{"formula": "δ-SnAu", "sg": "P6_3/mmc", "case": "neutral gold vacancy (VAu), Au-rich chemical potentials", "xc": "r²SCAN", "energy of formation with atoms fixed at their unrelaxed positions [eV]": 0.76}
{"formula": "mackinawite (FeS)", "sg": "P4/nmm", "case": "interchange of one Fe atom and one S atom, charge: 0", "xc": "r2SCAN+rVV10", "remark": "ends as another defect, in which an exchanged atom lies far from the site that it was given", "formation energy of a close antisite pair [eV]": 5.50}